Q: What does PBEsol give for hexagonal ScNaAsH (space group P6₃mc, #186)?
A: The calculated density is 3.131 g cm⁻³, the ⟨dNN⟩ is 2.362 Å, the lattice parameter a is 4.491 Å, the lattice constant c is 8.739 Å and the avg. 1NN shell distance (Sc site) is 2.109 Å.

Q: What does r2SCAN give for tetragonal CuCrZr (space group P4/nmm, #129) (remark: not the ground state; doubtful)?
A: The calculated density is 7.512 g cm⁻³, the ⟨dNN⟩ is 2.601 Å, the lattice parameter a is 2.963 Å, the lattice constant c is 10.41 Å and the average Cr-site bond length (8 nearest neighbors) is 2.475 Å.

Q: What does r2SCAN give for monoclinic Ge₃Sn₄ (space group C2/m, #12)?
A: The calculated density is 6.562 g cm⁻³, the ⟨dNN⟩ is 2.849 Å, the lattice parameter a is 7.146 Å, the lattice constant b is 4.129 Å, the lattice constant c is 12.12 Å and the lattice angle β of the conventional cell is 101.5 deg.

Q: What does PBEsol give for Ir2Ni3 (space group I4/mmm)?
A: The calculated density is 15.57 g cm⁻³, the lattice parameter a is 2.630 Å and the average Ir-site bond length (12 nearest neighbors) is 2.581 Å.

Q: What does r²SCAN+rVV10 give for Sn2ZrSSe5 (space group P3m1)?
A: The calculated density is 5.435 g cm⁻³, the ⟨dNN⟩ is 2.676 Å, the lattice parameter a is 3.793 Å, the lattice constant c is 18.53 Å and the average Zr-site bond length (6 nearest neighbors) is 2.643 Å.

Q: What does r2SCAN give for orthorhombic Sn₂Li₂La₃ (space group Immm, #71)?
A: The calculated density is 5.334 g cm⁻³, the ⟨dNN⟩ is 2.929 Å, the lattice parameter a is 4.642 Å, the lattice constant b is 4.746 Å, the lattice constant c is 18.88 Å and the average Li-site bond length (3 nearest neighbors) is 2.677 Å.

Task: estimate the r2SCAN result for Mg2Zn5S5Se2 (space group Cm).
Answer: calculated density 3.869 g cm⁻³, ⟨dNN⟩ 2.366 Å, lattice parameter a 13.00 Å, lattice constant b 3.918 Å, lattice constant c 11.76 Å and lattice angle β of the conventional cell 96.02 deg

Task: estimate the r2SCAN result for tetragonal RuTlCsBr₆ (space group P4₂/mmc, #131).
Answer: calculated density 5.262 g cm⁻³, ⟨dNN⟩ 2.763 Å, lattice parameter a 7.460 Å and lattice constant c 10.41 Å

Q: What does r2SCAN give for ZrPd5In (space group P4/mmm)?
A: The calculated density is 10.08 g cm⁻³, the ⟨dNN⟩ is 2.735 Å, the lattice parameter a is 4.013 Å, the lattice constant c is 7.549 Å and the average In-site bond length (8 nearest neighbors) is 2.709 Å.

Q: What does PBEsol give for orthorhombic ordered AgGaSe₀.₅Te₁.₅ (space group Fmm2, #42)?
A: The calculated density is 7.063 g cm⁻³, the ⟨dNN⟩ is 2.658 Å, the lattice parameter a is 6.433 Å, the lattice constant b is 11.45 Å, the lattice constant c is 10.43 Å and the average Ag-site bond length (10 nearest neighbors) is 3.249 Å.

Task: estimate the r2SCAN result for NbZr2Ru4Ge2Si2 (space group Immm).
Answer: calculated density 8.464 g cm⁻³, ⟨dNN⟩ 2.522 Å, lattice parameter a 3.854 Å, lattice constant b 6.739 Å, lattice constant c 13.31 Å and average Nb-site bond length (6 nearest neighbors) 2.772 Å

Task: estimate the HSE06 result for tetragonal CdSrNa₂Sb₂ (space group P-4m2, #115).
Answer: calculated density 4.138 g cm⁻³, ⟨dNN⟩ 3.131 Å, lattice parameter a 4.963 Å, lattice constant c 7.975 Å and average Na-site bond length (9 nearest neighbors) 3.683 Å

Q: What does HSE06+D3 give for face-centered cubic argon?
A: The calculated density is 1.559 g cm⁻³.
In the lab, Ar (Fm-3m) shows a density of 1.77 g/cm³ (fcc).

Q: What does HSE06 give for TaMnCoAl (space group F-43m) (+1.6% biaxial strain in the (110) plane)?
A: The calculated density is 10.26 g cm⁻³, the ⟨dNN⟩ is 2.544 Å, the distance from aluminum to the closest atom in its first coordination shell is 2.542 Å, the longest Al bond length in the first coordination shell is 2.591 Å and the strain component in the direction normal to (110) is -0.863 %.

Q: What does r²SCAN+rVV10 give for monoclinic ordered Ga₂Se₂Te₀.₅S₀.₅ (space group C2/m, #12)?
A: The calculated density is 5.594 g cm⁻³, the ⟨dNN⟩ is 2.508 Å, the lattice parameter a is 18.92 Å, the lattice constant b is 3.617 Å, the lattice constant c is 6.644 Å and the lattice angle β of the conventional cell is 99.89 deg.

Q: What does HSE06 give for orthorhombic AlCoNO (space group Pmc2₁, #26) (remark: not the ground state)?
A: The calculated density is 4.363 g cm⁻³, the ⟨dNN⟩ is 1.868 Å, the lattice parameter a is 3.163 Å, the lattice constant b is 5.587 Å, the lattice constant c is 4.994 Å and the average Co-site bond length (4 nearest neighbors) is 2.041 Å.